Calculated properties

| compound | symmetry | system | method | result |
|---|---|---|---|---|
| La<sub>6</sub>In<sub>2</sub>Sb | - | (10-10) thin film, thickness ≈ 8 Å, indices referred to the ordered cell | DFT (r2SCAN) | work function 3.09 eV |
| Fe<sub>4</sub>Ir<sub>4</sub>Mn<sub>4</sub>AlGa<sub>3</sub> | P-43m | - | DFT-PBEsol | volume 12.9 Å³/atom |